Calculated properties

CuNiSe2 (space group P3m1)
functional: DFT-LDA
density of states within about 0.4 eV of the Fermi level: 0.560 states/eV per atom